First-principles data

CaPdNi3B (space group P6/mmm); r2SCAN+rVV10+SOC; density of states within about 0.4 eV of the Fermi energy 0.555 states/eV per atom
ZnGa2Se3Te (space group C2); r²SCAN; volume per atom 26 Å^3/atom